r2SCAN with HSE06 band edges gives C replacing Ti in cubic SrTiO$_3$ (under the most favourable growth conditions for the dopant, Δμ_C = 0 eV and Δμ_Ti = -4.99 eV relative to the elemental phases) (remark: not checked against measurements) a defect formation energy of the +4 charge state for E$_F$ at the valence band edge of -1.16 eV, a defect formation energy of the +3 charge state for E$_F$ at the valence band edge of 0.00 eV, a defect formation energy of the +2 charge state for E$_F$ at the valence band edge of 1.47 eV, a defect formation energy of the 0 charge state for E$_F$ at the valence band edge of 2.64 eV and an energy of defect formation with the Fermi level at the gap centre of 2.64 eV.
HSE06 predicts that B replacing O in ferroelectric LiTaO$_3$ [R3c] (μ$_i$ = μ$_i$(pure element) for every species) (remark: not checked against measurements) has a defect formation energy of the +3 charge state for E$_F$ at the valence band edge of -5.31 eV, a defect formation energy of the -1 charge state for E$_F$ at the valence band edge of 13.10 eV and a defect formation energy of the -3 charge state for E$_F$ at the valence band edge of 22.34 eV.
r2SCAN+rVV10 with HSE06 band edges predicts that a substitutional As impurity in trigonal Te (under the most favourable growth conditions for the dopant, Δμ_As = -0.01 eV and Δμ_Te = 0 eV relative to the elemental phases) (remark: an unsure finite-size correction; not checked against measurements) has a defect formation energy of the -1 charge state for E$_F$ at the valence band edge of 0.70 eV and an energy of defect formation with the Fermi level at the gap centre of 0.39 eV.
r2SCAN with HSE06 band edges + a hydrogenic model with r2SCAN's band mass gives interstitial H in rutile GeO2 [P42/mnm] (in the growth that favours it most, with chemical potentials relative to the elements of -0.71 eV for H) (remark: not checked against measurements) a defect formation energy of the 0 charge state for E$_F$ at the valence band edge of 2.25 eV.
HSE06 predicts that an interstitial As atom in polar orthorhombic HfO$_2$ [Pca2$_1$] (μ$_i$ = μ$_i$(pure element) for every species) (remark: a lower state may be missing; the guest may have taken a host atom's site; not checked against measurements) has a defect formation energy of the -3 charge state for E$_F$ at the valence band edge of 19.63 eV.
r2SCAN with HSE06 band edges + a polaron self-interaction correction predicts that W replacing Ti in tetragonal BaTiO$_3$ [P4mm] (under the most favourable growth conditions for the dopant, Δμ_W = 0 eV and Δμ_Ti = -3.43 eV relative to the elemental phases) (remark: the perfect host is probably unstable at 0 K; not checked against measurements) has a defect formation energy of the +1 charge state for E$_F$ at the valence band edge of -2.73 eV.
r2SCAN+rVV10 with HSE06 band edges gives Ag on Ge's site in α-GeTe [R3m] (in the growth that favours it most, with chemical potentials relative to the elements of -0.12 eV for Ag and -0.06 eV for Ge) (remark: the defect may not keep this charge in a larger cell; not checked against measurements) a defect formation energy of the -3 charge state for E$_F$ at the valence band edge of 2.15 eV.
HSE06 predicts that Al replacing C in beta-SiC (μ$_i$ = μ$_i$(pure element) for every species) (remark: not checked against measurements) has a defect formation energy of the 0 charge state for E$_F$ at the valence band edge of 7.69 eV and a defect formation energy of the -1 charge state for E$_F$ at the valence band edge of 9.48 eV.
r2SCAN with HSE06 band edges predicts that interstitial Mo in alpha-Al2O3 [R-3c] (in the growth that favours it most, with chemical potentials relative to the elements of 0 eV for Mo) (remark: a lower state may be missing; an unsure finite-size correction; the guest may have taken a host atom's site; not checked against measurements) has a defect formation energy of the +5 charge state for E$_F$ at the valence band edge of -7.54 eV, a defect formation energy of the +4 charge state for E$_F$ at the valence band edge of -6.30 eV, a defect formation energy of the +3 charge state for E$_F$ at the valence band edge of -3.85 eV and an energy of defect formation with the Fermi level at the gap centre of 8.31 eV.
r2SCAN with HSE06 band edges gives Cu on In's site in wurtzite InN [P63mc] (with chemical potentials relative to the elements of -0.23 eV for Cu and 0 eV for In) (remark: an unsure finite-size correction; not checked against measurements) a defect formation energy of the +2 charge state for E$_F$ at the valence band edge of 2.70 eV, a defect formation energy of the +1 charge state for E$_F$ at the valence band edge of 3.04 eV, a defect formation energy of the 0 charge state for E$_F$ at the valence band edge of 3.66 eV, a defect formation energy of the -1 charge state for E$_F$ at the valence band edge of 4.83 eV and an energy of defect formation with the Fermi level at the gap centre of 3.38 eV.
r2SCAN+rVV10 with HSE06 band edges gives Ge replacing S in 1T-HfS$_2$ [P$\bar{3}$m1] (under the most favourable growth conditions for the dopant, Δμ_Ge = 0 eV and Δμ_S = -1.72 eV relative to the elemental phases) (remark: not checked against measurements) a defect formation energy of the +1 charge state for E$_F$ at the valence band edge of 1.98 eV, a defect formation energy of the 0 charge state for E$_F$ at the valence band edge of 2.97 eV, a defect formation energy of the -1 charge state for E$_F$ at the valence band edge of 4.33 eV and a defect formation energy of the -2 charge state for E$_F$ at the valence band edge of 5.89 eV.
r2SCAN with HSE06 band edges + a polaron self-interaction correction gives F replacing O in zircon (ZrSiO$_4$) (under the most favourable growth conditions for the dopant, Δμ_F = -4.46 eV and Δμ_O = -4.53 eV relative to the elemental phases) (remark: not checked against measurements) a defect formation energy of the 0 charge state for E$_F$ at the valence band edge of 1.97 eV.
r2SCAN with HSE06 band edges predicts that an interstitial Ti atom in ceria (CeO$_2$) (dopant-favourable growth limit, μ_Ti − μ_Ti(elemental) = -3.72 eV) (remark: a lower state may be missing; not checked against measurements) has a defect formation energy of the +4 charge state for E$_F$ at the valence band edge of -7.01 eV, a defect formation energy of the +3 charge state for E$_F$ at the valence band edge of -4.81 eV, a defect formation energy of the +2 charge state for E$_F$ at the valence band edge of -2.84 eV and an energy of defect formation with the Fermi level at the gap centre of 0.25 eV.
r2SCAN with HSE06 band edges gives In replacing B in c-BP (under the most favourable growth conditions for the dopant, Δμ_In = -0.05 eV and Δμ_B = -0.26 eV relative to the elemental phases) (remark: not converged with the cell's size; not checked against measurements) a defect formation energy of the 0 charge state for E$_F$ at the valence band edge of 4.42 eV and an energy of defect formation with the Fermi level at the gap centre of 4.42 eV.
r2SCAN with HSE06 band edges predicts that a substitutional Sr impurity in diamond cubic Si (under the most favourable growth conditions for the dopant, Δμ_Sr = -1.24 eV and Δμ_Si = 0 eV relative to the elemental phases) (remark: not converged with the cell's size; not checked against measurements) has a defect formation energy of the +2 charge state for E$_F$ at the valence band edge of 3.97 eV, a defect formation energy of the +1 charge state for E$_F$ at the valence band edge of 4.01 eV, a defect formation energy of the 0 charge state for E$_F$ at the valence band edge of 4.59 eV, a defect formation energy of the -1 charge state for E$_F$ at the valence band edge of 5.40 eV, a defect formation energy of the -2 charge state for E$_F$ at the valence band edge of 6.60 eV and an energy of defect formation with the Fermi level at the gap centre of 4.58 eV.
r2SCAN with HSE06 band edges predicts that P replacing Al in YAG (Y$_3$Al$_5$O$_{12}$) [Ia$\bar{3}$d] (Wyckoff 24d, CN = 4 (O), d$_{avg}$ = 1.77 Å, optimal growth conditions for incorporation, μ_P = μ_P(element) + (0 eV), μ_Al = μ_Al(element) + (-2.44 eV)) (remark: not checked against measurements) has a defect formation energy of the +2 charge state for E$_F$ at the valence band edge of -6.69 eV, a defect formation energy of the 0 charge state for E$_F$ at the valence band edge of 3.60 eV and an energy of defect formation with the Fermi level at the gap centre of -0.44 eV.
r2SCAN with HSE06 band edges predicts that B replacing O in HfSiO$_4$ [I4$_1$/amd] (under the most favourable growth conditions for the dopant, Δμ_B = -0.15 eV and Δμ_O = -4.37 eV relative to the elemental phases) (remark: not checked against measurements) has a defect formation energy of the +3 charge state for E$_F$ at the valence band edge of -6.28 eV, a defect formation energy of the +2 charge state for E$_F$ at the valence band edge of -2.71 eV, a defect formation energy of the +1 charge state for E$_F$ at the valence band edge of 1.17 eV, a defect formation energy of the 0 charge state for E$_F$ at the valence band edge of 5.70 eV, a defect formation energy of the -1 charge state for E$_F$ at the valence band edge of 10.25 eV and a defect formation energy of the -2 charge state for E$_F$ at the valence band edge of 15.52 eV.
r2SCAN with HSE06 band edges predicts that an interstitial Na atom in ferroelectric LiNbO$_3$ (dopant-favourable growth limit, μ_Na − μ_Na(elemental) = -1.46 eV) (remark: a lower state may be missing; the guest may have taken a host atom's site; not checked against measurements) has a defect formation energy of the +1 charge state for E$_F$ at the valence band edge of -2.76 eV and an energy of defect formation with the Fermi level at the gap centre of -0.24 eV.
r2SCAN with HSE06 band edges gives interstitial Co in alpha-Ga2O3 [R-3c] (in the growth that favours it most, with chemical potentials relative to the elements of 0 eV for Co) (remark: a lower state may be missing; the defect may not keep this charge in a larger cell; an unsure finite-size correction; not checked against measurements) a defect formation energy of the +5 charge state for E$_F$ at the valence band edge of -6.18 eV.
r2SCAN with HSE06 band edges predicts that Sb replacing Al in GaAl$_7$N$_8$ [Cm] (chemically ordered alloy, 4b position with a first shell of 4 N at a mean radius of 1.89 Å, growth most favourable to this defect, μ − μ$_{element}$ = -0.2 eV for Sb and -2.23 eV for Al) (remark: an unsure finite-size correction; not checked against measurements) has a defect formation energy of the +2 charge state for E$_F$ at the valence band edge of -0.98 eV, a defect formation energy of the -4 charge state for E$_F$ at the valence band edge of 26.17 eV and an energy of defect formation with the Fermi level at the gap centre of 4.24 eV.
r2SCAN+rVV10 with HSE06 band edges gives C replacing S in 2H-MoS$_2$ [P6$_3$/mmc] (under the most favourable growth conditions for the dopant, Δμ_C = 0 eV and Δμ_S = -1.3 eV relative to the elemental phases) (remark: the defect may not keep this charge in a larger cell; not checked against measurements) a defect formation energy of the -2 charge state for E$_F$ at the valence band edge of 5.18 eV.
r2SCAN with HSE06 band edges + a hydrogenic model with r2SCAN's band mass predicts that an interstitial Zn atom in anatase (TiO$_2$) (dopant-favourable growth limit, μ_Zn − μ_Zn(elemental) = 0 eV) (remark: a lower state may be missing; not checked against measurements) has a defect formation energy of the +1 charge state for E$_F$ at the valence band edge of -2.08 eV and a defect formation energy of the 0 charge state for E$_F$ at the valence band edge of 1.55 eV.
r2SCAN+rVV10 with HSE06 band edges predicts that Si on As's site in In3AlAs4 [P-43m] (an ordered alloy, in the growth that favours it most, with chemical potentials relative to the elements of 0 eV for Si and -0.72 eV for As) (remark: the defect may not keep this charge in a larger cell; not checked against measurements) has a defect formation energy of the +1 charge state for E$_F$ at the valence band edge of 2.08 eV.
r2SCAN with HSE06 band edges gives interstitial Co in alpha-AlF3 [R-3c] (in the growth that favours it most, with chemical potentials relative to the elements of 0 eV for Co) (remark: a lower state may be missing; an unsure finite-size correction; the guest may have taken a host atom's site; not checked against measurements) a defect formation energy of the +3 charge state for E$_F$ at the valence band edge of -8.08 eV.
HSE06 gives S on O's site in rhombohedral YOF [R-3m] (with the pure elements as reservoirs) (remark: not checked against measurements) a defect formation energy of the -3 charge state for E$_F$ at the valence band edge of 23.18 eV.
r2SCAN with HSE06 band edges predicts that Mg replacing Si in sinoite (Si$_2$ON$_2$) (under the most favourable growth conditions for the dopant, Δμ_Mg = -2.26 eV and Δμ_Si = -1.6 eV relative to the elemental phases) (remark: not checked against measurements) has a defect formation energy of the +2 charge state for E$_F$ at the valence band edge of 5.68 eV and a defect formation energy of the 0 charge state for E$_F$ at the valence band edge of 6.42 eV.
r2SCAN with HSE06 band edges predicts that H on O's site in B-Nb2O5 [C2/c] (on the 8f site with 2 Nb neighbours at a mean 1.94 Å, in the growth that favours it most, with chemical potentials relative to the elements of -0.71 eV for H and -3.19 eV for O) (remark: not checked against measurements) has a defect formation energy of the +1 charge state for E$_F$ at the valence band edge of -1.61 eV and an energy of defect formation with the Fermi level at the gap centre of 0.42 eV.
r2SCAN+rVV10 with HSE06 band edges gives C on Te's site in ZnTe [F-43m] (in the growth that favours it most, with chemical potentials relative to the elements of 0 eV for C and -1.07 eV for Te) (remark: not checked against measurements) a defect formation energy of the 0 charge state for E$_F$ at the valence band edge of 4.66 eV, a defect formation energy of the -1 charge state for E$_F$ at the valence band edge of 4.84 eV, a defect formation energy of the -2 charge state for E$_F$ at the valence band edge of 5.24 eV and an energy of defect formation with the Fermi level at the gap centre of 2.91 eV.
r2SCAN with HSE06 band edges predicts that an interstitial W atom in sphalerite ZnSe (dopant-favourable growth limit, μ_W − μ_W(elemental) = 0 eV) (remark: a lower state may be missing; an unsure finite-size correction; not checked against measurements) has a defect formation energy of the +4 charge state for E$_F$ at the valence band edge of 3.00 eV and a defect formation energy of the +3 charge state for E$_F$ at the valence band edge of 2.10 eV.
r2SCAN+rVV10 with HSE06 band edges gives interstitial Ti in monoclinic As2Se3 [P21/c] (in the growth that favours it most, with chemical potentials relative to the elements of -3.47 eV for Ti) (remark: a lower state may be missing; not checked against measurements) a defect formation energy of the +3 charge state for E$_F$ at the valence band edge of 0.32 eV, a defect formation energy of the +2 charge state for E$_F$ at the valence band edge of 0.80 eV, a defect formation energy of the +1 charge state for E$_F$ at the valence band edge of 1.95 eV, a defect formation energy of the 0 charge state for E$_F$ at the valence band edge of 2.42 eV, a defect formation energy of the -1 charge state for E$_F$ at the valence band edge of 4.03 eV and a defect formation energy of the -2 charge state for E$_F$ at the valence band edge of 5.42 eV.
HSE06 gives an interstitial C atom in low quartz (SiO$_2$) (μ$_i$ = μ$_i$(pure element) for every species) (remark: a lower state may be missing; not checked against measurements) a defect formation energy of the -2 charge state for E$_F$ at the valence band edge of 17.42 eV.
r2SCAN with HSE06 band edges predicts that Ga replacing B in c-BN (under the most favourable growth conditions for the dopant, Δμ_Ga = -0.27 eV and Δμ_B = -1.6 eV relative to the elemental phases) (remark: not converged with the cell's size; not checked against measurements) has a defect formation energy of the 0 charge state for E$_F$ at the valence band edge of 3.38 eV and an energy of defect formation with the Fermi level at the gap centre of 3.38 eV.